3R-TaSe2, In_Ta defect, 25% In / r2SCAN-L / electronic DOS in a window of about ±0.4 eV centered on the Fermi energy: 0.306 states/eV per atom
tetragonal ordered Ge0.25Si0.75(100) (space group P-4m2), 9.7 Å film, hydrogen-capped / HSEsol / IP: 5.0 eV
triclinic TiS2I2 (space group P-1), free-standing 2D crystal, 1 layer / r2SCAN+D3(BJ) / electron affinity: 5.0 eV
orthorhombic Ca2ScPt4Si3 (space group C222), Si_Pt^{0} defect (site 2 of 3), 30-atom cell, from the pure elements / DFT (PBEsol) / defect formation enthalpy ΔHf: 1.5 eV
Ga5PAs2Sb2 (space group I-4m2), (100) surface, 4.1 Å film / optB88-vdW / IP: 5.0 eV
ζ-V4C3(10-11), 10.0 Å film / PET-OMat-S (machine-learned potential) / surface energy γ: 3.3 J m⁻²
tetragonal YSc4(110) (space group I4/m), 20.7 Å film / DFT (PBEsol) / surface energy γ: 1.4 J m⁻²
tetragonal YRh2Ga2(100) (space group P4/nmm), 6.3 Å film / HISS / electronic DOS in a window of about ±0.2 eV centered on the Fermi energy: 0.320 states/eV per atom
rhombohedral In3Al2N4As(11-20) (space group R3m), 3.5 Å film / HSEsol / computed bandgap energy: 2.5 eV
monoclinic Cd3Ga2GeO8 (space group Cm), V_O^{0} defect (site 2 of 8), 28-atom cell, from the pure elements / r2SCAN+D3(BJ)-ATM (remark: doubtful: it includes the strain energy of another functional's geometry) / defect formation enthalpy ΔHf: 3.4 eV
TiPt2Zn2 (space group C2/m), (100) surface, 9.2 Å film / DFT (PBEsol) / electronic DOS in a window of about ±0.2 eV centered on the Fermi energy: 0.719 states/eV per atom
USbTe (space group P4/nmm), Re substituting for U, 1 in 8 / DFT (PBEsol) / electronic DOS in a window of about ±0.4 eV centered on the Fermi energy: 1.920 states/eV per atom / spin polarisation of the electronic states near the Fermi level: 80.78 % / total magnetic moment per cell: 15.44 μ_B / maximum local spin moment: 2.212 μ_B